NiAl7 [Fm-3m] was studied in vdW-DF-C09, where its mean atomic volume equals 15 Å³ per atom.
Within SevenNet-l3i5 (machine-learned potential), HfMoSi2C4 [P3m1] (-1% biaxial strain in the (0001) plane) (remark: without LO-TO splitting) is found to have a highest phonon wavenumber at q = 0 (without LO–TO splitting) of 820 cm-1.
Within HSE, Mg2ScPd3 [P4/mmm] (remark: without LO-TO splitting) is found to have a highest phonon wavenumber at q = 0 (without LO–TO splitting) of 313 cm-1.
CsH2N [Cm] (+1% biaxial strain in the (100) plane) was studied in r²SCAN, where its calculated E_gap equals 2.4 eV.
SrGeBr6 [Fm-3m] was studied in GGA-PBEsol, where its incompressibility equals 20 GPa.
Sc4Nb4Sn3Ge [I4mm] was studied in PET-OMAD-S (machine-learned potential), where its highest Γ-point phonon frequency of the simulation cell equals 248.0 cm-1.
Within r²SCAN, In2ZnGeN4 [Pm] is found to have a calculated E_gap of 0.2 eV.
Lu2Sc4Bi3Te3 [C2/m] was studied in GGA-PBEsol, where its mean atomic volume equals 26 Å³ per atom.
InAl2NAs2 [P3m1] was studied in HSE (remark: doubtful: it includes the strain energy of another functional's geometry), where its heat of formation equals -0.3 eV/atom.
ordered Ge1.5Si1.5C [Pmm2] was studied in PET-OMat-S (machine-learned potential), where its mean atomic volume equals 16 Å³ per atom.
Within PET-OMat-S (machine-learned potential), SnPtS2Se2 [Imm2] is found to have a heat of formation of -0.4 eV/atom.
Pt7Mg [Fm-3m] was studied in r²SCAN, where its lowest zone-center optical phonon frequency (negative if imaginary) equals 87.64 cm-1, its dimensionless electron–phonon coupling λel-ph equals 0.443 and its mean free path of electrons at 300 K equals 6.275 nm.
Within LDA+SOC, MgAgCu2 [I-4m2] is found to have an average DOS within approximately ±0.2 eV of the Fermi level of 0.299 states/eV per atom and a mean Fermi velocity ⟨vF⟩ of 11.40 10⁵ m/s.
BaMg6Al2 [P4/mmm] was studied in PET-OMat-S (machine-learned potential), where its heat of formation equals -0.1 eV/atom.
Within HSE, La2Ge2S3OCl2 [Pm] is found to have a heat of formation of -1.7 eV/atom.
Within r²SCAN, K2HfF4BrCl [Cm] (remark: doubtful: two programs disagree under PBEsol) is found to have an a-axis length of 12.52 Å.